Q: What does HSE06 (partly with r²SCAN force constants) + T-matrix and Boltzmann transport give for Cr on the Sn site ($\mathrm{Cr_{Sn}}$) in rutile SnO$_{2}$ (P4$_{2}$/mnm, no. 136) (neutral charge state, spin moment 2 μ$_{B}$, defect density 1×10²⁰ cm⁻³, orientationally averaged) (remark: the same calculation in r2SCAN missed its lab check; leaves out scattering by the defect's spin or reorientation)?
A: The κ$_{L}$ (300 K, defect mass perturbation only) is 43.0 W/(m·K) and the κ$_{lat}$ at 300 K with the defect modeled as a pure force-constant perturbation is 41.9 W/(m·K).